Calculated properties

According to DFT-PBEsol, a neutral Rh vacancy defect in RhMoNbTa (No. 216) (pure-element reservoirs, 32-atom supercell) (remark: doubtful) has a formation energy of 2.80 eV.
At the r²SCAN+rVV10 level, a neutral Rh vacancy defect (next to 6 Ga and 3 Mg) in GaRhMg (No. 157) (pure-element reservoirs, 27-atom supercell) (remark: doubtful: it includes the strain energy of another functional's geometry) shows a formation energy of 1.59 eV.
At the DFT-HSE06 level, the (010) surface of Si3Ge2Sn (Cm) (6.0 Å film, hydrogen-capped) shows an electron affinity of 3.07 eV.
At the r²SCAN+D3(BJ) level, neutral antisite Te on the Se sublattice (site 2 of 3) in Hf₄S₃Se₃Te₂ (No. 1) (24 atoms per supercell) shows a density of states within about 0.4 eV of the Fermi level of 0.174 states/eV per atom.
According to LDA+U, Co substituting for Fe in EuFe4P12 (Im-3) (1 in 8) has a density of states within about 0.4 eV of the Fermi level of 0.522 states/eV per atom, a spin polarisation near the Fermi level of 9.48 %, a net spin moment of the cell of 12.82 μB and a largest spin moment on one atom of 6.540 μB.
At the DFT-PBEsol level, the (101̄0) face of Zn₃Au₂ (No. 164) (t_film = 11.1 Å) shows a surface energy of 1.25 J/m2.
At the DFT-r2SCAN level, VNb₃As₄Te₄ (No. 5) shows a formation energy of -0.48 eV/atom.
At the DFT-PBEsol level, a film, in (001) orientation, of ZrGe₃ (~10 Å thick, outermost Zr replaced by Hf) (remark: doubtful) shows a density of states within about 0.2 eV of the Fermi level of 0.430 states/eV per atom.
According to MACE-MPA-0 (machine-learned potential), CuMo₄Nb₅ (No. 123) has a lowest optical phonon at the zone centre (negative if imaginary) of 41.92 cm⁻¹.
At the DFT-r2SCAN level, the (1 1 0) face of Ga₃Co₂V (No. 123) (t_film = 5.9 Å) (remark: doubtful) shows a surface energy of 1.47 J/m2.
At the DFT-HSE06 level, Lu substituting for Y (14-fold site) in Y6PdIn2 (P-62m) (1 in 18) shows a density of states within about 0.4 eV of the Fermi level of 1.013 states/eV per atom.
According to DFT-PBEsol, a Ti-for-Te substitution (4-fold site) in Ga₂Te₅ (No. 87) (substitution level 1/40) has a substitution energy of 0.39 eV.